At the PBEsol level, the AuCu₂Ni₆Sn₃(10-10) surface [P-3m1] (d_slab = 7.3 Å) shows a calculated E_g of 0.0 eV.
At the PBE0@PBE level, a two-dimensional (2D) nanosheet of LiO₂Sb [P4mm] (number of layers: 2) shows a calculated E_g of 3.4 eV.